Simulation summary

BN (F-43m, no. 216), substitutional Zn on the B site, defect density 1e20 cm-3, +1 charge state, 2 unpaired spins, electron-phonon scattering not included by HSE06 (partly with r2SCAN force constants) + T-matrix and Boltzmann transport (remark: the same calculation in r2SCAN missed its lab check on dopants that give free carriers; leaves out scattering by the defect's spin or reorientation; rough, as its spin state depends on the k-points) → mean phonon-defect scattering rate from the mass change alone (3 THz) 0.50 ns⁻¹, mean phonon-defect scattering rate from the mass change alone (4 THz) 1.9 ns⁻¹, mean phonon-defect scattering rate from the mass change alone (6 THz) 20 ns⁻¹, mean phonon-defect scattering rate from the mass change alone (8 THz) 240 ns⁻¹, mean phonon-defect scattering rate from the mass change alone (12 THz) 130 ns⁻¹, mean phonon-defect scattering rate from the mass change alone (16 THz) 67 ns⁻¹
alpha-alumina (R-3c), point defect Au_Al, net charge +2 per defect, number density 1 x 10^20/cm^3, scattering by free charge carriers excluded by r2SCAN + T-matrix and Boltzmann transport (remark: this method missed its lab check on dopants that give free carriers) → mean phonon-defect scattering rate from the mass change alone (2 THz) 5.2 ns⁻¹, mean phonon-defect scattering rate from the mass change alone (3 THz) 96 ns⁻¹, mean phonon-defect scattering rate from the mass change alone (4 THz) 560 ns⁻¹, mean phonon-defect scattering rate from the mass change alone (6 THz) 82 ns⁻¹, mean phonon-defect scattering rate from the mass change alone (8 THz) 69 ns⁻¹, mean phonon-defect scattering rate from the mass change alone (12 THz) 43 ns⁻¹
bixbyite indium oxide (Ia-3), point defect Ag_In, In position of site symmetry C2, charge state 0, defect density 1E20/cm³ by HSE06 (partly with r2SCAN force constants) + T-matrix and Boltzmann transport (remark: the same calculation in r2SCAN missed its lab check; the change in the bonds probably reaches beyond the atoms calculated) → mean phonon-defect scattering rate from the mass change alone (0.5 THz) 5.4e-05 ns⁻¹, mean phonon-defect scattering rate from the mass change alone (1 THz) 0.00087 ns⁻¹, mean phonon-defect scattering rate from the mass change alone (1.5 THz) 0.0047 ns⁻¹, mean phonon-defect scattering rate from the mass change alone (2 THz) 0.017 ns⁻¹, mean phonon-defect scattering rate from the mass change alone (3 THz) 0.13 ns⁻¹, mean phonon-defect scattering rate from the mass change alone (4 THz) 0.48 ns⁻¹
carbon (Fd-3m), point defect Mo_C, neutral charge state, spin moment 2 μ_B, defect density 1×10²⁰ cm⁻³ by r2SCAN + T-matrix and Boltzmann transport (remark: this method missed its lab check; leaves out scattering by the defect's spin or reorientation) → mean phonon-defect scattering rate from the mass change alone (4 THz) 3.3 ns⁻¹, mean phonon-defect scattering rate from the mass change alone (6 THz) 40 ns⁻¹, mean phonon-defect scattering rate from the mass change alone (8 THz) 610 ns⁻¹, mean phonon-defect scattering rate from the mass change alone (12 THz) 140 ns⁻¹, mean phonon-defect scattering rate from the mass change alone (16 THz) 65 ns⁻¹, mean phonon-defect scattering rate from the mass change alone (24 THz) 76 ns⁻¹
wurtzite AlN (P63mc), Hf on Al's site, charge +1, no free-carrier scattering, 1e20 defects/cm³ by r2SCAN + T-matrix and Boltzmann transport (remark: this method missed its lab check on dopants that give free carriers) → mean phonon-defect scattering rate from the mass change alone (2 THz) 6.5 ns⁻¹, mean phonon-defect scattering rate from the mass change alone (3 THz) 110 ns⁻¹, mean phonon-defect scattering rate from the mass change alone (4 THz) 560 ns⁻¹, mean phonon-defect scattering rate from the mass change alone (6 THz) 91 ns⁻¹, mean phonon-defect scattering rate from the mass change alone (8 THz) 56 ns⁻¹, mean phonon-defect scattering rate from the mass change alone (12 THz) 75 ns⁻¹
3C-silicon carbide, point defect Sr_Si, defect conc. 1E20/cm3, q = +2, 2 unpaired e⁻, excl. free-carrier scattering by r2SCAN + T-matrix and Boltzmann transport (remark: this method missed its lab check on dopants that give free carriers; leaves out scattering by the defect's spin or reorientation) → mean phonon-defect scattering rate from the mass change alone (2 THz) 0.35 ns⁻¹, mean phonon-defect scattering rate from the mass change alone (3 THz) 2.4 ns⁻¹, mean phonon-defect scattering rate from the mass change alone (4 THz) 13 ns⁻¹, mean phonon-defect scattering rate from the mass change alone (6 THz) 250 ns⁻¹, mean phonon-defect scattering rate from the mass change alone (8 THz) 110 ns⁻¹, mean phonon-defect scattering rate from the mass change alone (12 THz) 54 ns⁻¹
zinc-blende gallium arsenide (F-43m), point defect Sb_Ga, q = +1, S = 1/2, n_def = 1 × 10²⁰ cm⁻³, no scattering by free electrons or holes by r2SCAN + T-matrix and Boltzmann transport (remark: this method missed its lab check on dopants that give free carriers; leaves out scattering by the defect's spin or reorientation) → mean phonon-defect scattering rate from the mass change alone (0.5 THz) 0.0064 ns⁻¹, mean phonon-defect scattering rate from the mass change alone (1 THz) 0.14 ns⁻¹, mean phonon-defect scattering rate from the mass change alone (1.5 THz) 1.6 ns⁻¹, mean phonon-defect scattering rate from the mass change alone (2 THz) 16 ns⁻¹, mean phonon-defect scattering rate from the mass change alone (3 THz) 11 ns⁻¹, mean phonon-defect scattering rate from the mass change alone (4 THz) 2.5 ns⁻¹
beta-Ga2O3 (C2/m), Sb on Ga's site, octahedral Ga site, charge +2, no free-carrier scattering, 1e20 defects/cm³ by HSE06 (partly with r2SCAN force constants) + T-matrix and Boltzmann transport (remark: the same calculation in r2SCAN missed its lab check on dopants that give free carriers; the longest shear waves are probably too slow) → mean phonon-defect scattering rate from the mass change alone (1 THz) 0.048 ns⁻¹
zinc-blende Ge0.5Si0.5, point defect Zn_Si, ordered host, 1×10²⁰ defects per cm³ in charge state -2, excluding free-carrier scattering by PBEsol (partly with r2SCAN force constants) + T-matrix and Boltzmann transport (remark: the same calculation in r2SCAN missed its lab check on dopants that give free carriers; the real, disordered material conducts heat much less well) → mean phonon-defect scattering rate from the mass change alone (0.5 THz) 0.0032 ns⁻¹, mean phonon-defect scattering rate from the mass change alone (1 THz) 0.060 ns⁻¹, mean phonon-defect scattering rate from the mass change alone (1.5 THz) 0.42 ns⁻¹, mean phonon-defect scattering rate from the mass change alone (2 THz) 3.1 ns⁻¹, mean phonon-defect scattering rate from the mass change alone (3 THz) 13 ns⁻¹, mean phonon-defect scattering rate from the mass change alone (4 THz) 8.1 ns⁻¹
ZnInGaO4 (R3m), Sb on In's site, ordered model, charge +2, no free-carrier scattering, 1e20 defects/cm³ by HSE06 (partly with r2SCAN force constants) + T-matrix and Boltzmann transport (remark: the same calculation in r2SCAN missed its lab check on dopants that give free carriers; the real, disordered material conducts heat much less well) → mean phonon-defect scattering rate from the mass change alone (0.5 THz) 5.3e-05 ns⁻¹, mean phonon-defect scattering rate from the mass change alone (1 THz) 0.00086 ns⁻¹, mean phonon-defect scattering rate from the mass change alone (1.5 THz) 0.0051 ns⁻¹, mean phonon-defect scattering rate from the mass change alone (2 THz) 0.018 ns⁻¹, mean phonon-defect scattering rate from the mass change alone (3 THz) 1.9 ns⁻¹, mean phonon-defect scattering rate from the mass change alone (4 THz) 0.44 ns⁻¹
diamond-cubic Ge (Fd-3m), Mo on Ge's site, neutral, 2 unpaired electrons, 1e20 defects/cm³ by r2SCAN + T-matrix and Boltzmann transport (remark: this method missed its lab check; leaves out scattering by the defect's spin or reorientation) → mean phonon-defect scattering rate from the mass change alone (0.5 THz) 0.0011 ns⁻¹, mean phonon-defect scattering rate from the mass change alone (1 THz) 0.022 ns⁻¹, mean phonon-defect scattering rate from the mass change alone (1.5 THz) 0.17 ns⁻¹, mean phonon-defect scattering rate from the mass change alone (2 THz) 1.6 ns⁻¹, mean phonon-defect scattering rate from the mass change alone (3 THz) 2.7 ns⁻¹, mean phonon-defect scattering rate from the mass change alone (4 THz) 1.0 ns⁻¹
ZB indium arsenide, point defect Sn_As, net charge -1 per defect, number density 1 x 10^20/cm^3, scattering by free charge carriers excluded by PBEsol (partly with r2SCAN force constants) + T-matrix and Boltzmann transport (remark: the same calculation in r2SCAN missed its lab check on dopants that give free carriers; the host's gap nearly or wholly closes in this functional) → mean phonon-defect scattering rate from the mass change alone (0.5 THz) 0.012 ns⁻¹, mean phonon-defect scattering rate from the mass change alone (1 THz) 0.44 ns⁻¹, mean phonon-defect scattering rate from the mass change alone (1.5 THz) 4.3 ns⁻¹, mean phonon-defect scattering rate from the mass change alone (2 THz) 2.2 ns⁻¹
zinc-blende AlAs (F-43m), S on As's site, charge +1, no free-carrier scattering, 1e20 defects/cm³ by PBEsol (partly with r2SCAN force constants) + T-matrix and Boltzmann transport (remark: the same calculation in r2SCAN missed its lab check on dopants that give free carriers) → mean phonon-defect scattering rate from the mass change alone (0.5 THz) 0.0063 ns⁻¹, mean phonon-defect scattering rate from the mass change alone (1 THz) 0.11 ns⁻¹, mean phonon-defect scattering rate from the mass change alone (1.5 THz) 0.62 ns⁻¹, mean phonon-defect scattering rate from the mass change alone (2 THz) 2.8 ns⁻¹, mean phonon-defect scattering rate from the mass change alone (3 THz) 25 ns⁻¹, mean phonon-defect scattering rate from the mass change alone (4 THz) 60 ns⁻¹
baddeleyite-type hafnium oxide, point defect F_O, 1×10²⁰ defects per cm³ on 3-coordinated O sites, each of charge +1, excluding phonon scattering by free carriers by HSE06 (partly with r2SCAN force constants) + T-matrix and Boltzmann transport (remark: the same calculation in r2SCAN missed its lab check on dopants that give free carriers; the host's anharmonic force constants fit less well than usual) → mean phonon-defect scattering rate from the mass change alone (1.5 THz) 0.00033 ns⁻¹, mean phonon-defect scattering rate from the mass change alone (2 THz) 0.0010 ns⁻¹, mean phonon-defect scattering rate from the mass change alone (3 THz) 0.0055 ns⁻¹, mean phonon-defect scattering rate from the mass change alone (4 THz) 0.042 ns⁻¹, mean phonon-defect scattering rate from the mass change alone (6 THz) 0.76 ns⁻¹, mean phonon-defect scattering rate from the mass change alone (8 THz) 9.4 ns⁻¹
B1 magnesium oxide, point defect F_O, net charge +1 per defect, number density 1 x 10^20/cm^3, scattering by free charge carriers excluded by PBEsol (partly with r2SCAN force constants) + T-matrix and Boltzmann transport (remark: the same calculation in r2SCAN missed its lab check on dopants that give free carriers) → mean phonon-defect scattering rate from the mass change alone (2 THz) 0.0014 ns⁻¹, mean phonon-defect scattering rate from the mass change alone (3 THz) 0.0069 ns⁻¹, mean phonon-defect scattering rate from the mass change alone (4 THz) 0.022 ns⁻¹, mean phonon-defect scattering rate from the mass change alone (6 THz) 0.10 ns⁻¹, mean phonon-defect scattering rate from the mass change alone (8 THz) 0.18 ns⁻¹, mean phonon-defect scattering rate from the mass change alone (12 THz) 10 ns⁻¹
zinc-blende InP (F-43m), W on In's site, charge +1, 2 unpaired electrons, no free-carrier scattering, 1e20 defects/cm³ by r2SCAN + T-matrix and Boltzmann transport (remark: this method missed its lab check on dopants that give free carriers; leaves out scattering by the defect's spin or reorientation) → mean phonon-defect scattering rate from the mass change alone (0.5 THz) 0.020 ns⁻¹, mean phonon-defect scattering rate from the mass change alone (1 THz) 0.60 ns⁻¹, mean phonon-defect scattering rate from the mass change alone (1.5 THz) 15 ns⁻¹, mean phonon-defect scattering rate from the mass change alone (2 THz) 21 ns⁻¹, mean phonon-defect scattering rate from the mass change alone (3 THz) 11 ns⁻¹
aluminum antimonide (F-43m), point defect Mg_Al, net charge -1 per defect, number density 1 x 10^20/cm^3, scattering by free charge carriers excluded by PBEsol (partly with r2SCAN force constants) + T-matrix and Boltzmann transport (remark: the same calculation in r2SCAN missed its lab check on dopants that give free carriers) → mean phonon-defect scattering rate from the mass change alone (0.5 THz) 4.1e-05 ns⁻¹, mean phonon-defect scattering rate from the mass change alone (1 THz) 0.00089 ns⁻¹, mean phonon-defect scattering rate from the mass change alone (1.5 THz) 0.013 ns⁻¹, mean phonon-defect scattering rate from the mass change alone (2 THz) 0.048 ns⁻¹, mean phonon-defect scattering rate from the mass change alone (3 THz) 0.019 ns⁻¹
beta-silicon nitride (P6_3/m), point defect As_N, N(6h) site, q = +2, off-site As resembling an interstitial-vacancy pair, phonon-electron scattering neglected, defect concentration 1×10²⁰ cm⁻³ by r2SCAN + T-matrix and Boltzmann transport (remark: this method missed its lab check on dopants that give free carriers; this method makes the pure crystal's conductivity far too high) → mean phonon-defect scattering rate from the mass change alone (2 THz) 0.81 ns⁻¹, mean phonon-defect scattering rate from the mass change alone (3 THz) 11 ns⁻¹, mean phonon-defect scattering rate from the mass change alone (4 THz) 77 ns⁻¹, mean phonon-defect scattering rate from the mass change alone (6 THz) 110 ns⁻¹, mean phonon-defect scattering rate from the mass change alone (8 THz) 74 ns⁻¹, mean phonon-defect scattering rate from the mass change alone (12 THz) 58 ns⁻¹
wurtzite ZnO (P63mc), As on Zn's site, charge +1, no free-carrier scattering, 1e20 defects/cm³ by PBEsol (partly with r2SCAN force constants) + T-matrix and Boltzmann transport (remark: the same calculation in r2SCAN missed its lab check on dopants that give free carriers; the longest shear waves are probably too slow; rough, as an atom is too loosely held to be harmonic; rough, as it relaxed to another structure than r2SCAN's; that move may be an artifact of one k-point) → mean phonon-defect scattering rate from the mass change alone (0.5 THz) 0.00027 ns⁻¹, mean phonon-defect scattering rate from the mass change alone (1 THz) 0.0043 ns⁻¹
diamond cubic silicon (Fd-3m), point defect As_Si, net charge +1 per defect, number density 1 x 10^20/cm^3, scattering by free charge carriers excluded by PBEsol (partly with r2SCAN force constants) + T-matrix and Boltzmann transport (remark: the same calculation in r2SCAN missed its lab check on dopants that give free carriers) → mean phonon-defect scattering rate from the mass change alone (1 THz) 0.10 ns⁻¹, mean phonon-defect scattering rate from the mass change alone (1.5 THz) 0.64 ns⁻¹, mean phonon-defect scattering rate from the mass change alone (2 THz) 3.0 ns⁻¹, mean phonon-defect scattering rate from the mass change alone (3 THz) 86 ns⁻¹, mean phonon-defect scattering rate from the mass change alone (4 THz) 52 ns⁻¹, mean phonon-defect scattering rate from the mass change alone (6 THz) 34 ns⁻¹
zinc-blende gallium antimonide, point defect Sn_Ga, net charge +1 per defect, number density 1 x 10^20/cm^3, scattering by free charge carriers excluded by r2SCAN + T-matrix and Boltzmann transport (remark: this method missed its lab check on dopants that give free carriers) → mean phonon-defect scattering rate from the mass change alone (0.5 THz) 0.010 ns⁻¹, mean phonon-defect scattering rate from the mass change alone (1 THz) 0.29 ns⁻¹, mean phonon-defect scattering rate from the mass change alone (1.5 THz) 6.5 ns⁻¹, mean phonon-defect scattering rate from the mass change alone (2 THz) 7.1 ns⁻¹, mean phonon-defect scattering rate from the mass change alone (3 THz) 0.95 ns⁻¹
zinc-blende BP (F-43m), C on B's site, charge +1, no free-carrier scattering, 1e20 defects/cm³ by r2SCAN + T-matrix and Boltzmann transport (remark: this method missed its lab check on dopants that give free carriers) → mean phonon-defect scattering rate from the mass change alone (1.5 THz) 5.1e-05 ns⁻¹, mean phonon-defect scattering rate from the mass change alone (2 THz) 0.00016 ns⁻¹, mean phonon-defect scattering rate from the mass change alone (3 THz) 0.00087 ns⁻¹, mean phonon-defect scattering rate from the mass change alone (4 THz) 0.0030 ns⁻¹, mean phonon-defect scattering rate from the mass change alone (6 THz) 0.022 ns⁻¹, mean phonon-defect scattering rate from the mass change alone (8 THz) 0.097 ns⁻¹